Calculations on the reaction Co(iPr-dad)2* → Co(CH3CH(CH3)NCHCNCH(CH3)CH3)(iPr-dad)* + H* on Co/Si-terminated CoSi(100) precovered with 20.5 Co per nm² (1.56 nm² cell, iPr-dad: 1,4-diisopropyl-1,4-diazabutadiene) with RPBE//rev-vdW-DF2 (remark: a structure isn't fully relaxed; may include the slab's own magnetism) yield a transition-state energy relative to the gas-phase reactant of 1.01 eV.
Calculations on antipolar orthorhombic (Pbca) HfO2 with Y on 6.25% of the cation sites and Nb on 6.25% of the cation sites (stress-free, one quasi-random Hf28Y2Nb2O64 cell) with r2SCAN (remark: not checked against measurements) yield a shortest cell edge in the pseudocubic setting of 5.018 angstrom, a length of the middle pseudocubic axis of 5.075 angstrom and a pseudocubic long-axis length of 5.236 angstrom.
With LDA, we obtain for polar orthorhombic (Pca21) ZrO2 with Si on 3.12% of the cation sites and uncompensated vacancies on 1.56% of the O sites (stress-free, one quasi-random Zr31SiO63 cell, uniform polarization reversal with the polar and spacer layers swapping roles) (remark: the same calculation in r2SCAN+rVV10 missed its lab check; real films switch at far lower fields) an intrinsic switching field from the maximum slope of the energy path, forward of 10.3 MV/cm and an intrinsic coercive field from the maximum slope of the switching path, backward of 6.9 MV/cm.
Calculations on an O atom (bonded to 3 In and 1 Ga at 1.91 to 2.28 Å) in amorphous InGaO_x (In/Ga = 3/1) (quenched sample no. 2, free of defects) with LAK on r2SCAN geometries (remark: such values missed their lab check; a learned potential made the glass) yield an oxygen-17 quadrupolar coupling C_Q of 2.69 MHz.
With HSE06, we obtain for an N atom (bonded to 4 Ga at 1.95 to 1.96 Å; 6.1 Å into the GaN from the interface at the N face (000-1) of GaN) in a stack of Al2SiO5 on GaN(0001) (remark: one small model of the interface) a N IAO charge (ground state) of -0.85 e.
With r2SCAN-D4//ωB97X-D3(BJ), we obtain for the gas-phase dissociative electron attachment e⁻ + TeH(NEtMe) → TeH⁻ + NEtMe (remark: not checked against measurements) a thermochemical threshold at 0 K of -0.57 eV.
Calculations on OTi6 (#163) (r²SCAN geometry) with PBEsol + Boltzmann transport with a constant mean free path (remark: the same calculation in r2SCAN missed its lab check) yield an apparent carrier conc. n_Hall at 295 K (from magnitude of avg. RH) of 2.04 ×10²² cm⁻³ and a Hall mobility μH at 295 K per nanometer of mean free path of 1.21 cm2/V·s.
Calculations on a Ga atom (bonded to 4 O; 3.10 Å from the defect) at interstitial H (charge -1; as H on metal; nearest metals In at 1.8 Å, In at 2.1 Å, Zn at 2.6 Å, Ga at 3.1 Å and In at 3.2 Å) in amorphous indium gallium zinc oxide with an atomic ratio of In:Ga:Zn = 3:1:2 with r2SCAN (remark: such values missed their lab check; a learned potential made the glass; usually not the lowest form at this charge) yield a C_Q(⁷¹Ga) of 11.8 MHz and an EFG asymmetry parameter η of 0.56.
With RPBE//rev-vdW-DF2, we obtain for TiI3 adsorbed on Si-terminated C54-TiSi2(111) (remark: the same calculation in rev-vdW-DF2 missed its lab check on binding energies) a harmonic-oscillator adsorption free energy at 10 Pa, 200 °C of 0.12 eV, a harmonic-oscillator adsorption free energy at 10 Pa, 300 °C of 0.39 eV and a harmonic-oscillator adsorption free energy at 10 Pa, 400 °C of 0.67 eV.
With PBE0-D3(BJ), we obtain for the gas-phase reaction Rh(MeCp)(chd) → Rh(cyclo[CH2CHCHCHCHCH]) + MeCpH (MeCpH: 1-methylcyclopentadiene, chd: 1,3-cyclohexadiene) (remark: the same calculation in ωB97M-V missed its lab check on main-group barriers; the saddle lies below the separated products) a ΔH‡(298 K), single step of 279.9 kJ mol⁻¹ and a one-step entropy of activation (298 K, 1 bar) of 1 J/(mol K).
With r2SCAN-D4//ωB97X-D3(BJ), we obtain for the gas-phase dissociation SnMe2Et → SnMeEt + CH3 (remark: not checked against measurements) a bond dissociation energy (BDE) at 0 K of 1.62 eV.
Calculations on a Ga atom (bonded to 4 O at 1.77 to 1.93 Å; 5.9 Å from the defect's centre; 2.2 Å into the amorphous InGaZnO4 from the interface) at C on O's site with added H (charge +3; 0.3 Å into the amorphous InGaZnO4 from the interface) in a stack of amorphous Al2O3 on amorphous InGaZnO4 with r2SCAN ΔSCF on HSE06 geometries (remark: atoms' shifts narrowly missed their lab check; one small model of the interface; includes a wider rearrangement of the stack; atoms move off their sites; a lower structure may be missing) yield a Ga 2p core-level shift (CLS) referenced to the same atom in the defect-free cell of 0.37 eV.